Calculated properties

Task: estimate the PBEsol+SOC result for rhombohedral elemental bismuth(0001) surface (t_film = 7.8 Å).
Answer: vacuum work function 3.89 eV
When Bi (R-3m) is measured, the work function is 4.22 eV (photoelectric).

Q: What does MACE-MPA-0 (machine-learned potential) give for SnCSi6 (Pm, #6)?
A: The E_mix (ref. SnSi3 and CSi3, both P3m1) is 27.11 meV per atom.

Q: What does LDA give for Mn_Mo (site 1 of 2) in molybdenum mononitride (MoN) (P63/mmc, #194) (with 25% manganese)?
A: The electronic density of states near the Fermi level (within about 0.4 eV) is 0.494 states/eV per atom, the spin polarization near the Fermi level is 20.40 %, the total spin moment per cell is 2.036 Bohr magnetons and the max. atomic spin moment ms is 1.892 Bohr magnetons.

Task: estimate the PET-OMat-S (machine-learned potential) result for Mo2CoS4 (C2/m).
Answer: formation energy per atom -0.62 eV per atom